Calculated properties

MACE-MPA-0 (machine-learned potential) predicts that Ag substituting for Zn in Mg2CdZnO4 in P-4m2 (1 in 8) has a ΔE_sub of 3.05 eV.
PET-OMat-S (machine-learned potential) gives MnFeAu4Pd3 in Cm a speed of sound (shear waves, polycrystal) of 1.689 km s⁻¹ and a θD^el of 224.6 K.
r2SCAN+SOC gives Pd5Zn4Al in P4/mmm (remark: doubtful: it includes the strain energy of another functional's geometry) a formation enthalpy of -0.65 eV/atom.
hybrid DFT (HSE06) predicts that a neutral Br-on-Hg antisite in HgPb2Br4 in C2/m (35-atom cell, from the pure elements) (remark: doubtful: it includes the strain energy of another functional's geometry) has a formation energy E_f of 0.61 eV.